First-principles data

## antiperovskite Mn<sub>3</sub>InN
r²SCAN+rVV10 results
spontaneous volume magnetostriction ω<sub>s</sub> relative to the non-magnetic state: 21.96 %
magnetic deformation Σ<sub>M</sub>: 4.09 %

## Mn<sub>6</sub>Ga<sub>2</sub>N (space group P4/mmm, tetragonal)
r²SCAN results
spontaneous volume magnetostriction ω<sub>s</sub> relative to the non-magnetic state: 27.55 %
magnetic deformation Σ<sub>M</sub>: 7.71 %